First-principles data

H2/Cl/Si0.5Ge0.5(100)-(2×1) with 1 ML Cl, i.e. one Cl per surface dimer atom, non-dissociative adsorption, θ = 0.82 nm⁻² by r2SCAN+rVV10 (remark: one random arrangement of the alloy) -> deformation energy of the surface 0.00 eV, deformation energy of the adsorbate 0.00 eV, interaction energy of the deformed adsorbate and surface -0.04 eV, nonlocal dispersion term of the adsorption energy -0.03 eV, zero-point energy change on adsorption 0.03 eV, highest harmonic wavenumber of the adsorbate 4408 cm-1
Ti(OiPr)4 adsorbed on a free sheet of graphene, non-dissociative adsorption, θ = 0.68 nm⁻² by r2SCAN+rVV10 -> deformation energy of the surface 0.00 eV, deformation energy of the adsorbate 0.05 eV, interaction energy of the deformed adsorbate and surface -0.95 eV, nonlocal dispersion term of the adsorption energy -0.66 eV
O2 on α-cristobalite SiO2(101) with 4.9 Si-CH3/nm², non-dissociative adsorption, θ = 0.61 nm⁻² by r2SCAN+rVV10 (remark: at best metastable, as a reacted form is lower in r2SCAN+rVV10) -> deformation energy of the surface 0.02 eV, deformation energy of the adsorbate 0.00 eV, interaction energy of the deformed adsorbate and surface -0.15 eV, nonlocal dispersion term of the adsorption energy -0.11 eV, zero-point energy change on adsorption 0.02 eV, highest harmonic wavenumber of the adsorbate 1619 cm-1
H2 over a complete fcc-hollow H adlayer on Ru(0001), non-dissociative adsorption, θ = 0.99 nm⁻² by r2SCAN+rVV10 -> deformation energy of the surface 0.00 eV, deformation energy of the adsorbate 0.00 eV, interaction energy of the deformed adsorbate and surface -0.04 eV, nonlocal dispersion term of the adsorption energy -0.04 eV, zero-point energy change on adsorption 0.02 eV, highest harmonic wavenumber of the adsorbate 4392 cm-1
adsorption structure of HfCl4 on bare, non-hydroxylated α-Al2O3(0001), non-dissociative adsorption, θ = 0.73 nm⁻² by r2SCAN+rVV10 (remark: at best metastable, as a reacted form is lower in r2SCAN+rVV10) -> deformation energy of the surface 2.79 eV, deformation energy of the adsorbate 4.33 eV, interaction energy of the deformed adsorbate and surface -11.49 eV, nonlocal dispersion term of the adsorption energy -0.63 eV, zero-point energy change on adsorption 0.05 eV, highest harmonic wavenumber of the adsorbate 369 cm-1
PhSH adsorbed on amorphous HfO2 with 6.7 OH per nm², coverage 0.84 per nm², intact by r2SCAN+rVV10 (remark: one small patch, and a learned potential made the glass) -> deformation energy of the surface 0.10 eV, deformation energy of the adsorbate 0.01 eV, interaction energy of the deformed adsorbate and surface -1.16 eV, nonlocal dispersion term of the adsorption energy -0.51 eV
NH3/O-terminated TiN(111), O filling the next N layer, one in three O bearing H, non-dissociative adsorption, θ = 1.08 nm⁻² by r2SCAN+rVV10 (remark: an idealized termination) -> deformation energy of the surface 0.20 eV, deformation energy of the adsorbate 0.01 eV, interaction energy of the deformed adsorbate and surface -0.92 eV, nonlocal dispersion term of the adsorption energy -0.13 eV, zero-point energy change on adsorption 0.10 eV, highest harmonic wavenumber of the adsorbate 3609 cm-1
SiH(NMe2)3 adsorbed on bare Ir(111), non-dissociative adsorption, θ = 0.98 nm⁻² by r2SCAN+rVV10 (remark: at best metastable, as a reacted form is lower in r2SCAN+rVV10) -> deformation energy of the surface 0.07 eV, deformation energy of the adsorbate 0.45 eV, interaction energy of the deformed adsorbate and surface -2.42 eV, nonlocal dispersion term of the adsorption energy -0.90 eV
benzaldehyde adsorbed on β-Si3N4(0001) with 6.0 NH2 and 6.0 NH per nm², non-dissociative adsorption, θ = 0.67 nm⁻² by r2SCAN+rVV10 -> deformation energy of the surface 0.04 eV, deformation energy of the adsorbate 0.01 eV, interaction energy of the deformed adsorbate and surface -0.61 eV, nonlocal dispersion term of the adsorption energy -0.29 eV
iPrOH adsorbed on bare NiSi(010), in the setting Pnma, whose b is the shortest axis, non-dissociative adsorption, θ = 0.89 nm⁻² by r2SCAN+rVV10 (remark: the thin slab distorts; the surface is metastable, as it has a lower form) -> deformation energy of the surface 0.05 eV, deformation energy of the adsorbate 0.16 eV, interaction energy of the deformed adsorbate and surface -1.49 eV, nonlocal dispersion term of the adsorption energy -0.33 eV
Mo(CO)6 on W(110) bearing a (2×1) half layer of O at threefold sites, non-dissociative adsorption, θ = 0.88 nm⁻² by r2SCAN+rVV10 (remark: at best metastable, as a reacted form is lower in r2SCAN+rVV10; a bond of the surface opens) -> deformation energy of the surface 1.22 eV, deformation energy of the adsorbate 8.05 eV, interaction energy of the deformed adsorbate and surface -10.67 eV, nonlocal dispersion term of the adsorption energy -1.04 eV
octafluorocyclobutane adsorbed on bare rutile TiO2(110), coverage 0.87 per nm², intact by r2SCAN+rVV10 -> deformation energy of the surface 0.03 eV, deformation energy of the adsorbate 0.03 eV, interaction energy of the deformed adsorbate and surface -0.71 eV, nonlocal dispersion term of the adsorption energy -0.39 eV
atomic O adsorbed on Pt(111), with a quarter layer of O in fcc hollows (2×2), surface coverage 0.94 /nm² by r2SCAN+rVV10 -> deformation energy of the surface 0.38 eV, interaction energy of the deformed adsorbate and surface -4.01 eV, nonlocal dispersion term of the adsorption energy -0.15 eV, zero-point energy change on adsorption 0.08 eV, highest harmonic wavenumber of the adsorbate 444 cm-1
AlMeCl2 adsorbed on bare CoSi2(111), ending in a Si-Co-Si trilayer, non-dissociative adsorption, θ = 0.91 nm⁻² by r2SCAN+rVV10 (remark: at best metastable, as a reacted form is lower in r2SCAN+rVV10) -> deformation energy of the surface 0.11 eV, deformation energy of the adsorbate 1.80 eV, interaction energy of the deformed adsorbate and surface -3.65 eV, nonlocal dispersion term of the adsorption energy -0.44 eV
TiCl4 on mono-Cl-terminated Ge(100)-(2×1), both dimer atoms carrying one Cl each, non-dissociative adsorption, θ = 0.78 nm⁻² by r2SCAN+rVV10 -> deformation energy of the surface 0.00 eV, deformation energy of the adsorbate 0.00 eV, interaction energy of the deformed adsorbate and surface -0.30 eV, nonlocal dispersion term of the adsorption energy -0.22 eV, zero-point energy change on adsorption 0.01 eV, highest harmonic wavenumber of the adsorbate 502 cm-1
adsorbed SnCl4 on clean NiAl(110), non-dissociative adsorption, θ = 1.08 nm⁻² by r2SCAN+rVV10 (remark: partly dissociated, with a bond stretched by over 18%; at best metastable, as a reacted form is lower in r2SCAN+rVV10) -> deformation energy of the surface 0.35 eV, deformation energy of the adsorbate 5.74 eV, interaction energy of the deformed adsorbate and surface -9.20 eV, nonlocal dispersion term of the adsorption energy -0.62 eV, zero-point energy change on adsorption -0.02 eV, highest harmonic wavenumber of the adsorbate 377 cm-1
SiCl2/monolayer MoS2, freestanding, non-dissociative adsorption, θ = 0.72 nm⁻² by r2SCAN+rVV10 -> deformation energy of the surface 0.01 eV, deformation energy of the adsorbate 0.01 eV, interaction energy of the deformed adsorbate and surface -0.53 eV, nonlocal dispersion term of the adsorption energy -0.28 eV, zero-point energy change on adsorption 0.02 eV, highest harmonic wavenumber of the adsorbate 471 cm-1
HexSH adsorbed on Si(100)-(2×1), with one H on each dimer atom, non-dissociative adsorption, θ = 0.85 nm⁻² by r2SCAN+rVV10 -> deformation energy of the surface 0.01 eV, deformation energy of the adsorbate 0.06 eV, interaction energy of the deformed adsorbate and surface -0.51 eV, nonlocal dispersion term of the adsorption energy -0.37 eV
aniline adsorbed on bare monoclinic ZrO2(-111), coverage 0.75 per nm², intact by r2SCAN+rVV10 -> deformation energy of the surface 0.23 eV, deformation energy of the adsorbate 0.09 eV, interaction energy of the deformed adsorbate and surface -2.01 eV, nonlocal dispersion term of the adsorption energy -0.53 eV